Formula, System, Method, Remark, O 1s XPS peak position on a binding-energy scale zeroed at the adsorbate-free surface's vacuum level and calibrated with one measured line [eV], O 1s chemical shift referenced to the substrate's own O 1s line [eV]
"dried amorphous SiO2 substrate with exposed, strained silicon sites and 1.4 × 10¹⁴ free OH groups per cm²", "O atom (bonded to C, and to Si of the surface) of intact adsorbed MeCHO, surface concentration Γ = 0.69 nm⁻²", HSE06 ΔSCF on r²SCAN+rVV10 geometries, "its lab check passed, but had no case like this; one small patch, and a learned potential made the glass; the surface is metastable, as it has a lower form; at best metastable, as a reacted form is lower; less sure, as electrons probably drifted into a level that the hole pulls down", 540.74, 2.58